Simulation summary

* Mo4SSe3Te4 (Cm): revTPSS mean electron mass 0.62 m_e
* Sn5Ge3O8 (I4mm), constrained to the Pb5Ge3O8 lattice: mBJ mean electron mass 0.38 m_e
* Be2GeSiAs4 (Ama2): AK13 (remark: doubtful) mean electron mass 0.23 m_e
* Tl3KI4 (Cmmm): r2SCAN (remark: doubtful) mean electron mass 0.33 m_e
* Cs2HAuBr6 (I4/mmm): HSE06 mean electron mass 1.13 m_e
* In3YLa2Te6 (C2/m): HSE06 (remark: doubtful) mean electron mass 0.54 m_e
* hexachlorobenzene (P2_1/c): r²SCAN+D3(BJ) mean electron mass 0.80 m_e
* SnMgAs2O8 (C2/m): r²SCAN-L mean electron mass 0.38 m_e
* tellurium dioxide (C2/c): mBEEF mean electron mass 0.50 m_e
* beta-Y2NCl3 (C2/m), +2.4% uniaxial strain along [010]: PBEsol mean electron mass 1.40 m_e
* Ba2CN2Cl2 (C2/m), constrained to the Eu2CN2Cl2 lattice: r2SCAN (remark: doubtful) mean electron mass 1.84 m_e
* SrZrN2 (I-42d), at 1.5 GPa: r2SCAN mean electron mass 0.59 m_e
* C6H4BCl3N2Se (C2/m): r²SCAN+D3(BJ) mean electron mass 2.81 m_e
* β-tungsten trioxide (Pbcn): r2SCAN (remark: doubtful: the result may have an error that comes from the set-up or the analysis) mean electron mass 0.40 m_e; vs expt.: WO3 (P21/c): electron mass = 0.9 m_e (298 K, approximate value)
* Ag2SiSe3 (Cc): PBEsol mean electron mass 0.21 m_e
* AgBGeS4 (I-4): MS0 mean electron mass 0.43 m_e